Computed values

* sodium lithium cesium sulfide (NaLiCs$_{2}$S$_{2}$) (space group C2/m): PBEsol (remark: doubtful) hole effective mass m$_{h}$* harmonically averaged over directions 1.127 m₀
* PtNiGd$_{2}$Cd$_{2}$Ge$_{4}$ (space group C222): PBEsol+SOC electronic DOS in a window of about ±0.4 eV centered on the Fermi energy 0.667 states/eV per atom, maximum local spin moment 6.718 μB, largest orbital moment magnitude on any atom 0.120 μB
* kesterite-type CZTSe, +0.5% biaxial strain parallel to (100): r2SCAN strain energy per atom 0.262 meV atom⁻¹, mean in-plane normal stress in the tension-positive convention 0.362 GPa
* tantalum tungsten nitride (TaWN) (space group P4/nmm): optPBE-vdW volume per atom 12.7 Å3/atom